We ran B2GP-PLYP-D3(BJ)//ωB97X-D3(BJ) on the gas-phase dissociative ionization e⁻ + Nb(SiH3)F4 → Nb(SiH3)F3 + F⁺ + 2 e⁻ (remark: not checked against measurements) and found that its thermochemical threshold energy at 0 K is 22.63 eV.

We ran ωB97M-V//ωB97X-D3(BJ) on the gas-phase dissociative ionization e⁻ + CCl2I → CClI⁺ + Cl + 2 e⁻ (remark: not checked against measurements) and found that its thermochemical threshold energy at 0 K is 11.63 eV.

We ran CCSD(T)//ωB97X-D3(BJ) on the gas-phase dissociative ionization e⁻ + SnMeI3 → SnI3⁺ + CH3 + 2 e⁻ (remark: not checked against measurements) and found that its thermochemical threshold energy at 0 K is 10.29 eV.

When electron-impact dissociative attachment of GeBrI gas forming GeBr and I⁻ is calculated with ωB97M-V//ωB97X-D3(BJ) (remark: not checked against measurements), the thermochemical threshold energy at 0 K is -0.31 eV.

We ran CCSD(T)//ωB97X-D3(BJ) on the gas-phase dissociative electron attachment e⁻ + SnOCl2 → SnCl2⁻ + O (remark: not checked against measurements) and found that its thermochemical threshold energy at 0 K is 0.80 eV.

When the gas-phase dissociative ionization e⁻ + SiBr3I → SiBr3 + I⁺ + 2 e⁻ is calculated with ωB97M-V//ωB97X-D3(BJ) (remark: not checked against measurements), the thermochemical threshold energy at 0 K is 13.26 eV.

When the gas-phase ion-pair formation e⁻ + TeMe(NHMe) → Te(NHMe)⁺ + CH3⁻ + e⁻ is calculated with ωB97M-V//ωB97X-D3(BJ) (remark: not checked against measurements; a ground state's spin is unsure; spin-contaminated), the thermochemical threshold energy at 0 K is 9.85 eV.

We ran r2SCAN-D4//ωB97X-D3(BJ) on the gas-phase dissociative ionization e⁻ + GeCpCl3 → GeCpCl2 + Cl⁺ + 2 e⁻ (remark: not checked against measurements) and found that its thermochemical threshold energy at 0 K is 16.85 eV.

When the gas-phase dissociative ionization e⁻ + ICN → CN⁺ + I + 2 e⁻ (parent molecule: cyanogen iodide) is calculated with PBE0-D3(BJ)//ωB97X-D3(BJ), the thermochemical threshold energy at 0 K is 17.39 eV.

We ran ωB97M-V//ωB97X-D3(BJ) on the gas-phase dissociative ionization e⁻ + SiEt(NMe2)3 → SiEt(NMe2)2⁺ + NMe2 + 2 e⁻ (remark: not checked against measurements) and found that its thermochemical threshold energy at 0 K is 9.22 eV.

We ran CCSD(T)//ωB97X-D3(BJ) on the gas-phase ion-pair formation e⁻ + Pd(allyl)(OH) → Pd(allyl)⁺ + OH⁻ + e⁻ (remark: not checked against measurements) and found that its thermochemical threshold energy at 0 K is 8.08 eV.

We ran CCSD(T)//ωB97X-D3(BJ) on the gas-phase dissociative ionization e⁻ + Mo(C2H4)(CO)2 → Mo(CO)2 + C2H4⁺ + 2 e⁻ (remark: not checked against measurements; some of this molecule's thresholds have a large triples correction; a ground state's spin is unsure) and found that its thermochemical threshold energy at 0 K is 12.45 eV.